First-principles data

According to PET-OMAD-S (machine-learned potential), TiTaCN (R-3m) has an arithmetic mean of the Voigt and Reuss shear moduli of 164.8 GPa, a Young's modulus (Voigt–Reuss–Hill average) of 412.0 GPa, an elastic modulus C11 of 480.2 GPa, an elastic modulus C12 of 155.6 GPa, an elastic modulus C13 of 187.1 GPa and an elastic modulus C33 of 451.4 GPa.
At the PET-OMat-S (machine-learned potential) level, GeTa3C3Sn (Amm2) shows an arithmetic mean of the Voigt and Reuss shear moduli of 30.66 GPa, a Young's modulus (Voigt–Reuss–Hill average) of 84.57 GPa, a Poisson's ratio (Voigt–Reuss–Hill average) of 0.379, a longitudinal acoustic velocity (polycrystalline average) of 4.113 km s⁻¹, a vt (polycrystal) of 1.816 km s⁻¹ and a Debye temperature ΘD from the average sound velocity of 236.4 K.
At the PET-OMat-S (machine-learned potential) level, NbRh2 (Cmmm) shows an arithmetic mean of the Voigt and Reuss shear moduli of 107.6 GPa, a Young's modulus (Voigt–Reuss–Hill average) of 279.5 GPa, a Poisson's ratio (Voigt–Reuss–Hill average) of 0.299, a longitudinal acoustic velocity (polycrystalline average) of 5.888 km s⁻¹, a vt (polycrystal) of 3.155 km s⁻¹ and a Debye temperature ΘD from the average sound velocity of 422.6 K.
At the PBEsol level, YSc2InN4 (Pmmm) shows an arithmetic mean of the Voigt and Reuss shear moduli of 117.8 GPa, a Young's modulus (Voigt–Reuss–Hill average) of 293.2 GPa, a Poisson's ratio (Voigt–Reuss–Hill average) of 0.244, a longitudinal acoustic velocity (polycrystalline average) of 7.697 km s⁻¹ and a vt (polycrystal) of 4.478 km s⁻¹.
According to SevenNet-0 (machine-learned potential), TaNbVN3 (P-6) has an arithmetic mean of the Voigt and Reuss shear moduli of 55.27 GPa, a Young's modulus (Voigt–Reuss–Hill average) of 154.7 GPa, an elastic modulus C11 of 284.5 GPa, an elastic modulus C12 of 222.1 GPa, an elastic modulus C13 of 216.2 GPa and an elastic modulus C33 of 500.4 GPa.
According to PET-MAD-S 1.6 (machine-learned potential), Na5CuO2Te (P4/mmm) has an arithmetic mean of the Voigt and Reuss shear moduli of 17.58 GPa, a Young's modulus (Voigt–Reuss–Hill average) of 44.93 GPa, an elastic modulus C11 of 68.95 GPa, an elastic modulus C12 of 7.55 GPa, an elastic modulus C13 of 20.42 GPa and an elastic modulus C33 of 69.69 GPa.
According to PET-OMat-S+D3(BJ) (machine-learned potential), In3Ga3S3Te2Se (P31m) has an arithmetic mean of the Voigt and Reuss shear moduli of 14.79 GPa, a Young's modulus (Voigt–Reuss–Hill average) of 37.89 GPa, a maximum zone-centre vibrational frequency of the computational cell of 271.5 1/cm, an alloy formation enthalpy from the P3m1 parent compounds InGaSSe and InGaSTe of -0.733 meV per atom and a Poisson's ratio (Voigt–Reuss–Hill average) of 0.281.
According to PBEsol, In4AlGaP2Sb4 (P1) has an arithmetic mean of the Voigt and Reuss shear moduli of 26.68 GPa, a Young's modulus (Voigt–Reuss–Hill average) of 68.42 GPa, a maximum zone-centre vibrational frequency of the computational cell of 404.7 1/cm, an alloy formation enthalpy from the Cm parent compounds In2AlPSb2 and In2GaPSb2 of 0.532 meV per atom, a Poisson's ratio (Voigt–Reuss–Hill average) of 0.282 and an empirical Vickers hardness estimate of 4.029 GPa.
According to MACE-MPA-0 (machine-learned potential), TaMoCuPt (Pmmm) has an arithmetic mean of the Voigt and Reuss shear moduli of 80.58 GPa, a Young's modulus (Voigt–Reuss–Hill average) of 218.2 GPa, a Poisson's ratio (Voigt–Reuss–Hill average) of 0.354, a longitudinal acoustic velocity (polycrystalline average) of 4.920 km s⁻¹, a vt (polycrystal) of 2.339 km s⁻¹ and a Debye temperature ΘD from the average sound velocity of 317.0 K.
At the PET-OMat-S (machine-learned potential) level, MgZn3S2Te2 (R3m) shows an arithmetic mean of the Voigt and Reuss shear moduli of 19.37 GPa, a Young's modulus (Voigt–Reuss–Hill average) of 51.08 GPa, an elastic modulus C11 of 76.97 GPa, an elastic modulus C12 of 30.16 GPa, an elastic modulus C13 of 27.73 GPa and an elastic modulus C33 of 99.56 GPa.
According to PET-OMat-S (machine-learned potential), La2Pt2SbP (P3m1) has an arithmetic mean of the Voigt and Reuss shear moduli of 30.49 GPa, a Young's modulus (Voigt–Reuss–Hill average) of 82.47 GPa, an elastic modulus C11 of 159.9 GPa, an elastic modulus C12 of 96.11 GPa, an elastic modulus C13 of 69.40 GPa and an elastic modulus C33 of 96.06 GPa.
At the MACE-MPA-0 (machine-learned potential) level, HfZr2Nb6Mo3 (Cmmm) shows an arithmetic mean of the Voigt and Reuss shear moduli of 29.83 GPa, a Young's modulus (Voigt–Reuss–Hill average) of 84.41 GPa, a maximum zone-centre vibrational frequency of the computational cell of 198.5 1/cm, an alloy formation enthalpy from the P4/mmm parent compounds HfNb2Mo and ZrNb2Mo of 0.629 meV per atom, a Poisson's ratio (Voigt–Reuss–Hill average) of 0.415 and a longitudinal acoustic velocity (polycrystalline average) of 4.759 km s⁻¹.
At the PET-OMat-S (machine-learned potential) level, SrPd2In (P63/mmc) shows an arithmetic mean of the Voigt and Reuss shear moduli of 23.32 GPa, a Young's modulus (Voigt–Reuss–Hill average) of 59.37 GPa, an elastic modulus C11 of 107.5 GPa, an elastic modulus C12 of 53.54 GPa, an elastic modulus C13 of 16.30 GPa and an elastic modulus C33 of 50.24 GPa.
According to SevenNet-l3i5 (machine-learned potential), BaPtTe6 (P-1) has an arithmetic mean of the Voigt and Reuss shear moduli of 3.95 GPa, a Young's modulus (Voigt–Reuss–Hill average) of 10.26 GPa, a Poisson's ratio (Voigt–Reuss–Hill average) of 0.299, a longitudinal acoustic velocity (polycrystalline average) of 1.627 km s⁻¹, a vt (polycrystal) of 0.871 km s⁻¹ and a Debye temperature ΘD from the average sound velocity of 82.14 K.
At the PBEsol level, Sr2HgGe (Fm-3m) shows an arithmetic mean of the Voigt and Reuss shear moduli of 25.50 GPa, a Young's modulus (Voigt–Reuss–Hill average) of 62.51 GPa, an elastic modulus C11 of 68.70 GPa, an elastic modulus C12 of 22.66 GPa, an elastic modulus C44 of 27.30 GPa and a Poisson's ratio (Voigt–Reuss–Hill average) of 0.226.
At the MACE-MPA-0 (machine-learned potential) level, YNiGe (P4/nmm) shows an arithmetic mean of the Voigt and Reuss shear moduli of 46.70 GPa, a Young's modulus (Voigt–Reuss–Hill average) of 120.0 GPa, an elastic modulus C11 of 152.6 GPa, an elastic modulus C12 of 42.74 GPa, an elastic modulus C13 of 74.34 GPa and an elastic modulus C33 of 151.0 GPa.